Simulation summary

Crystal, Space group, Case, Method, Result
KFe4Bi12, Im-3, "double counting: fixed, kelvin: 600", "PBEsol+DMFT at 600 K with a fixed double counting, paramagnetic", "paramagnet's gap by DMFT 0.0 eV; mass enhancement by DMFT 2.6; electronic heat capacity coefficient γ by DMFT, per formula unit 260.5 mJ/(mol K²); lasting local moment by DMFT 1.6 μB; instantaneous local moment by DMFT 2.21 μB"
RbCoBr3, I4/mcm, -, r2SCAN+rVV10, magnetic moment 0.0 μB per atom
triclinic AgMoF6, "P-1, no. 2", element: Li, r2SCAN+U, mean voltage of filling it with Li 3.95 V; capacity on filling it with Li 83 mAh/g
cubic Ni2ZnSb, "Fm-3m, no. 225", -, r²SCAN, density 9.28 g/cm³; energy above competing phases 175 meV/atom; cohesive energy 3.41 eV/atom; states at Fermi level 0.33 per eV per atom
orthorhombic ordered CsCrBr2.5Cl0.5, "Cmmm, no. 65", -, r2SCAN+U+rVV10, density 4.50 g/cm³; energy above competing phases 26 meV/atom
LiReO3, R3c, -, r²SCAN, largest atomic moment 0.65 μB; magnetisation 0.00 T; size of the spin polarisation at Fermi level 0.0 %; lead of parallel spins over the best other order -38 meV per magnetic atom
orthorhombic Cs2Se5, "P212121, no. 19", spin-unpolarized, r2SCAN+rVV10, volume 37 Å³ per atom
tetragonal GdSbO4, "I41/a, no. 88", -, r2SCAN+rVV10, shear modulus 29 GPa; Young's modulus 82 GPa